DFT results

formula	space group	case	method	remark	result	experimental value
ordered MnGa0.5Al0.5	Pmmm, No. 47	-	DFT-PBEsol	-	total magnetic moment per atom 1.21 Bohr magnetons per atom	-
ordered Hf0.6Zr0.4C	R-3m, No. 166	-	DFT-PBE	-	DOS near EF (about ±0.4 eV) 0.154 states/eV per atom	-
Sn2AgPd2	P3m1, No. 156	-	rSCAN	-	DOS near EF (about ±0.4 eV) 0.288 states/eV per atom	-
SbBr3	C2/m, No. 12	free-standing 2D crystal, layer count 2	DFT-r2SCAN	-	ionisation energy 6.82 eV	-
Al2YSc3N6	Pmm2, No. 25	O_{N} (site 3 of 6), 8.33% O-doped	LAK	-	calculated maximum bandgap in the neighbourhood of the Fermi energy 1.254 eV; calculated ε(lowest unoccupied) − ε(highest occupied) 0.000 eV	-
ordered Sn0.5Ge0.5	P3m1, No. 156	(11-20) face, H-terminated 6.5 Å slab	DFT-PBEsol	-	EA 3.77 eV	-
TaTiSi4	F222, No. 22	(110) face, 6.2 Å slab	DFT-PBEsol	-	mean NN distance 2.441 Å; distance between the top and bottom atomic planes of the slab 5.553 Å; closest atom–atom distance 2.374 Å	-
AlGa2P2As	P3m1, No. 156	Te_{As}, 1 out of 4	revPBE+D3(BJ)	doubtful: it includes the strain energy of another functional's geometry	ΔE_sub 1.27 eV	-
TiMoC	P3m1	-	PET-OMAD-S (machine-learned potential)	-	Hill-averaged shear modulus GH 70.42 GPa; modulus of elasticity (Hill average) 190.0 GPa; second-order elastic constant C11 393.9 GPa; second-order elastic constant C12 115.2 GPa; second-order elastic constant C13 124.0 GPa; second-order elastic constant C33 370.8 GPa	-
CsCl-type PdMg	-	(110) face, 9.0 Å slab	DFT-PBEsol	-	surface energy σ 1.36 J/m^2	-
HfCl4	P2/c	-	DFT (LDA)	-	formation energy from the elements -2.18 eV/atom	formation enthalpy = -991.9 kJ/mol (298 K)
InAlPAs	P3m1	C substituting for As, 1 in 9	DFT-PBE	-	ΔE_sub 2.18 eV	-
Si2N2O	Cmc21	neutral Si vacancy, 30-atom cell	r2SCAN+D3(BJ)	-	total spin moment ms of the cell 4 μB; maximum local spin moment 0.613 μB	-
CdO	Fm-3m, No. 225	(001) face, 11.6 Å slab	WC	doubtful: it includes the strain energy of another functional's geometry	surface energy σ 0.63 J/m^2	CdO (Fm-3m): mean surface energy = 0.5 J/m² (rough surface enthalpy from heat of dissolution of powder, heat of solution calorimetry)
ScGe2SbSe5	P3m1	sheet, 1 layer	rev-vdW-DF2	-	mh* (harmonic average over directions) 0.307 m0	-
Ca2TeSe	P4/mmm	-	DFT-PBE	-	average volume per atom 29.7 A^3/atom	-
Sn2Pb3Se2Te3	Imm2, No. 44	(010) face, 12.5 Å slab	DFT-HSE06	-	ionisation energy 4.29 eV	-
Ru3Fe	P63/mmc, No. 194	(0001) face, 8.3 Å slab	PET-OMat-S (machine-learned potential)	-	surface energy σ 2.36 J/m^2	-
ordered InTe0.5Se0.25S0.25	Cm, No. 8	free-standing 2D crystal, layer count 2	r2SCAN+D3(BJ)	doubtful	ionisation energy 5.29 eV	-
Ag2O	Cmme, No. 67	at a (110) biaxial strain of +1.6%	mBJ	-	calculated maximum bandgap in the neighbourhood of the Fermi energy 0.479 eV; calculated ε(lowest unoccupied) − ε(highest occupied) 0.479 eV	unstrained Ag2O (Pn-3m): band gap = 1.2 eV (300 K)
AgTi2	I4/mmm, No. 139	(001) face, 11.9 Å slab	r2SCAN+rVV10	doubtful: it includes the strain energy of another functional's geometry	surface energy σ 3.17 J/m^2	-
SnMgN2	R3m, No. 160	neutral V_{N} (next to 1 Mg and 3 Sn), 28-atom supercell, referenced to the pure elements	RPBE	doubtful: it includes the strain energy of another functional's geometry	formation enthalpy 1.21 eV	-
In2Au3Ag3	Pmm2, No. 25	-	PET-OMat-S (machine-learned potential)	doubtful: it relaxed to a cell whose proportions differ from the given one's by over 8%	K0 79 GPa	-
tetragonal ZrOS	P4/nmm	neutral O vacancy, 24-atom cell, from the pure elements	MACE-MPA-0+D3(BJ) (machine-learned potential)	-	formation enthalpy 5.21 eV	-
Pt2Y	Fd-3m	neutral Pt-on-Y antisite, 24-atom cell, Y-rich	DFT (LDA)	-	formation enthalpy 3.46 eV	-
PtAsF	P3m1, No. 156	free-standing 2D crystal, layer count 2	HSE06@PBE	-	calculated bandgap energy 0.84 eV	-
ScY2NaS4	C2/m, No. 12	-	PET-OMat-S (machine-learned potential)	-	formation energy from the elements -1.89 eV/atom	-
PdCo3	Pmmm, No. 47	-	DFT-PBE	-	total magnetic moment per atom 1.38 Bohr magnetons per atom	-
geikielite (TiMgO3)	R-3, No. 148	(0001) face, 4.6 Å slab	DFT-PBE	doubtful: it includes the strain energy of another functional's geometry	surface energy σ 1.10 J/m^2	-
GaIn5P6	P31m, No. 157	(10-10) face, 6.2 Å slab	DFT-PBE	-	surface energy σ 0.59 J/m^2	-
GaCu2ScO4	P-3m1, No. 164	-	DFT-HSE06	-	calculated maximum bandgap in the neighbourhood of the Fermi energy 2.576 eV; calculated ε(lowest unoccupied) − ε(highest occupied) 2.576 eV	-
InAl5P3As3	Cm, No. 8	-	DFT-PBE	doubtful	electron band mass 0.34 m0	-